Calculated properties

With r2SCAN+rVV10, we obtain for the ligand transfer F* + AlCl3 → Cl* + AlFCl2, which hands Cl to a top Al atom (originally bonded to 2 O and 2 F) on F-covered amorphous Al₂O₃ (7.2 F atoms/nm²) (lateral cell area of 1.11 nm²) (remark: not checked against measurements; one patch of a glass that a learned potential made; the surface is metastable, as it has a lower form) a reactant adsorption energy before reaction (negative means binding) of -2.01 eV, a reaction energy from the separated reactants to the separated products of 0.00 eV, a reaction energy from the separated reactants to the adsorbed products, before desorption of -1.83 eV and a ΔE_des of the gaseous product of 1.83 eV.
Calculations on an In atom (bonded to 6 O at 2.04 to 2.27 Å) in indium zinc oxide (amorphous, 5 In per 1 Zn) (quenched, defect-free, sample ID 4) with DFT (r2SCAN) (remark: such values missed their lab check, which had only other elements; a learned potential made the glass; the sign means little, as η is near 1) yield a C_Q (e²qQ/h) of ¹¹⁵In of -192 MHz and an electric-field-gradient (EFG) asymmetry η of 0.98.
With harmonic transition-state theory on RPBE//rev-vdW-DF2, we obtain for the reaction Ru(CO)2* → Ru(CO)* + CO* on Ru/Si-terminated CsCl-type RuSi(110) precovered with 8.2 SiCl per nm² (simulation cell of 0.97 nm² in the surface plane) (remark: the layer rearranges into a higher form than its reference, and a lower one may exist; the layer rearranges into a lower form than its reference; the layer has a lower arrangement that the search missed; the barrier may be too high, as the path starts above the reactants' lowest state; the surface itself rearranges; the search may have missed a lower arrangement of the layer; the layer is metastable; no saddle was found on the path) a common logarithm of the rate constant of the back reaction in s⁻¹ per site, at 300 °C and unit coverages of -17.5.
With DFT (r2SCAN), we obtain for an O atom (bonded to 1 Ga and 2 Zn; 3.05 Å from the defect) at interstitial H (charge -1; as H on metal; nearest metals Zn at 1.6 Å, Zn at 1.8 Å, Ga at 3.1 Å, Ga at 3.1 Å and Zn at 3.3 Å) in amorphous Ga-Zn oxide (Ga:Zn = 1:1) (remark: such values missed their lab check; a learned potential made the glass; usually not the lowest form at this charge) a NQCC C_Q for ¹⁷O of 5.36 MHz and an electric-field-gradient (EFG) asymmetry η of 0.27.
Calculations on N on P's site next to Te on P's site in zinc-blende GaP (space group F-43m) (charge +1, Cs symmetry, local vibrational mode: the 3rd highest of 3) with DFT (r2SCAN) yield a fraction of the mode's kinetic energy localized on the defect's N atom of 0.92, a fractional contribution to the mode kinetic energy from a Ga neighbour 2.07 Å away from the N of the defect of 0.02 and a vibration angle of the defect's N atom from a ⟨111⟩ direction of 9 °.
Calculations on the band of the bend of SiH bonded to three Si (4 modes per cell) at the reacting site after the step SiH2Cl2(g) → SiH2Cl* + Cl* (at two bonded surface atoms (bare Si and bare Ge)) on otherwise hydrogen-terminated Si(110) surface (lateral cell size 1.3 nm²) with DFT (PBEsol) (remark: not checked against measurements; the product may have lower forms) yield an out-of-plane IR intensity per cell of 1.0 km/mol.
Calculations on a Zn atom (bonded to 4 O; 2.44 Å from the defect) at interstitial H (charge +1; as a hydroxyl; nearest metals Zn at 2.4 Å, Ga at 2.6 Å, Zn at 2.6 Å, Zn at 2.7 Å and In at 2.8 Å) in amorphous 5:1:6 indium-gallium-zinc oxide with DFT (r2SCAN) (remark: such values missed their lab check; a learned potential made the glass; the sign means little, as η is near 1) yield a ⁶⁷Zn NMR quadrupolar coupling parameter C_Q of -11.9 MHz and an electric-field-gradient (EFG) asymmetry η of 0.92.
With LAK ΔSCF on r2SCAN geometries, we obtain for an Al atom (bonded to 8 Ti at 2.65 to 2.81 Å and 1 Y at 3.41 Å; bonded to the added Y; 0.3 Å into the electrode from the electrode's outer plane) at Y on Hf's site (2.9 Å into the monoclinic HfO2(001) from the electrode's outer plane) in a stack of monoclinic HfO2(001) between Ti3AlC(001) electrodes (remark: atoms' shifts narrowly missed their lab check; one small model of the interface; the stack's own moments are left out; the frozen core made Al's shifts 12% off in test molecules) a ΔEB(Al 2p) relative to the electrode-interior average without the defect of -0.63 eV.
With r2SCAN molecular dynamics, we obtain for the recoil ejection of AlCl from the surface of clean Al(110) + 13.3 Cl/nm² (kick along the outward normal to the group fragment of 1 Al and 1 Cl as a whole with ligands that it shared with its neighbours, which has 6 Al-Al and 1 Cl-Al bonds to the surface and whose Al lies 5.69 Å below the highest atom, 0.90 nm² cell at 0 K, one trajectory after a recoil of 6.039 eV, the departing fragment being the kicked atoms with any ligands that hung on them, less any that have broken away) (remark: may be off, as the trajectory didn't conserve energy well) a spin moment integrated in the departing fragment's atomic spheres at 643.1 fs of 0.00 Bohr magnetons, a spin moment integrated in the departing fragment's atomic spheres at 767.77 fs of 0.00 Bohr magnetons, a spin moment integrated in the departing fragment's atomic spheres at 892.43 fs of 0.00 Bohr magnetons, a spin moment integrated in the departing fragment's atomic spheres at 1013.2 fs of 0.00 Bohr magnetons, a spin moment integrated in the departing fragment's atomic spheres at 1017.1 fs of 0.00 Bohr magnetons and a spin moment integrated in the departing fragment's atomic spheres at 1032.68 fs of 0.00 Bohr magnetons.
Calculations on the elementary step SiH₂I₂(ads) → SiHI₂(ads) + H(ads) on CH₂CHCH₂-precovered (2.9 nm⁻²) δ-Ni₂Si(100) with Ni termination, indexed in the b < a < c setting (simulation cell of 1.05 nm² in the surface plane) with rev-vdW-DF2 (remark: the layer rearranges into a higher form than its reference, and a lower one may exist) yield a silicon-hydrogen distance in the activated complex (bond being broken) of 2.44 angstrom, an imaginary frequency of the transition state (magnitude, rigid slab) of 281 cm-1, a total net Bader charge of the adsorbed species in the TS geometry of -0.16 e and a change in forward activation energy on including zero-point energy of -0.03 eV.
Calculations on the decomposition of surface-bound CH₃CHCH₂N(CH₃)CH₃ to surface-bound CH₃CHCH₂ and N(CH₃)₂ on aluminum-terminated Ni₂Al₃(101̄1) with rev-vdW-DF2 (remark: not checked against measurements) yield a reaction energy E_rxn, non-interacting separate adsorbates of -0.87 eV.
With PBEsol on r2SCAN geometries, we obtain for Irᵢ diffusion in CoSi₂ (space group Fm3̄m) (remark: not checked against measurements) a barrier to long-range 3D migration of 2.99 eV and a solution energy at the highest saddle point, relative to bulk Ir of 2.31 eV.
With r2SCAN+rVV10, we obtain for the etch step *Ga + *NH2 + HF(g) + NH3(g) → *Ga-F + NH3(g) + NH3(g) (HF turning NH2 into NH3, with NH3 as the proton's relay) on GaN(101̄0) passivated with a single NH₂ on every outermost Ga and a single H on every outermost N (periodic slab with a lateral area of 0.99 nm²) (remark: the saddle covers only a later part of the step) a zero-point correction to the activation barrier (from an intermediate) of 0.01 eV and a zero-point vibrational energy (ZPVE) contribution to the transition state energy relative to isolated reactants of 0.24 eV.
With r2SCAN+rVV10, we obtain for a single Pt adatom at an A step (with a square microfacet) of Ru(0001) (remark: this method missed its lab check on barriers; the slab's magnetism may be an artefact) a diffusion barrier for hops on the terrace above the step of 0.326 eV, a ledge diffusion barrier, hopping at the foot of the step of 0.793 eV, a downhill hopping barrier across the step, from the upper edge of 0.672 eV, an ES barrier for descent by hopping, E_saddle(step) − E_saddle(terrace) of 0.268 eV, a step-edge exchange barrier for downward transport, referenced to the adatom at the upper edge of 0.697 eV and an ES barrier for descent by exchange, E_saddle(step) − E_saddle(terrace) of 0.293 eV.
Calculations on Ir_Cd in ordered Mg₀.₇₅Cd₀.₂₅Te (space group P4̄3m) (ordered phase of the alloy) with hybrid DFT (HSE06) (remark: spin-orbit coupling matters here, and is left out; less sure for a partly filled d or f shell; a charge may not be stable; the host's gap may be too narrow) yield a charge-state transition level (2+/+) referenced to the VBM of 0.13 eV and a charge-state transition level (2+/+) under the CBM of 2.62 eV.
Calculations on the reaction OH* + H* → O* + H2(g) (elimination from an adsorbed fragment; the group's H leaves with the other site's H) at two neighbouring top atoms (In-OH and In-H) on (0001) surface of InN, hydrogen-terminated away from the reaction site (H-covered to 0.75 monolayer, 1.30 nm² periodic surface cell) with RPBE//r2SCAN+rVV10 (remark: not checked against measurements; the surface rearranged as it relaxed) yield an Ea of 1.28 eV and a ΔE‡_rev (adsorbed products) of 0.50 eV.